DFT results

r²SCAN run on Ga2Se2S [Cc], at 600 K finished: lattice thermal conductivity = 1.8 W/(m·K), isotopically pure lattice thermal conductivity = 1.8 W/(m·K), phonon thermal conductivity for a grain size of 100 nm = 1.2 W/(m·K), phonon thermal diffusivity = 1.1 mm²/s, constant-volume heat capacity = 1.67 MJ/(m³ K), heat-capacity-weighted anharmonic phonon linewidth as a percentage of frequency = 3.2
r2SCAN+rVV10 and r2SCAN run on Cu₂SiTe₃ [Cc, No. 9] finished: maximum longitudinal piezoelectric modulus e = 0.24 C/m2, maximum longitudinal piezoelectric strain constant = 2.9 pC/N, largest piezoelectric shear constant d = 3.9 pC/N, hydrostatic d coefficient magnitude = 0.9 pC/N, effective g_33 along the optimum direction = 18.3 mV m/N, maximum k_t² = 0.3 %